Compound, Space group, System, measured, Method, Result
Zr2CS MAX phase, P63/mmc, "Hf substituting for Zr, 1 in 16", -, r2SCAN meta-GGA, "unit cell dimension a 3.425 Å; lattice parameter c 12.18 Å; ⟨dNN⟩ (dopant site, 3-fold coordination) 2.289 Å; ΔV/V (per-atom volumes) -0.286 %"
KGdO2, R-3m, -, "a = 3.51, c = 18.62 Å (α-NaFeO2 type, X-ray powder diffraction), density = 5.65 g/cm³ (α-NaFeO2 type, powder, directly measured, not X-ray density)", DFT (PBEsol), unit cell dimension a 3.497 Å; lattice parameter c 18.50 Å; D_calc 5.807 g/cc; mean nearest-neighbour distance 2.444 Å; min. internuclear distance 2.330 Å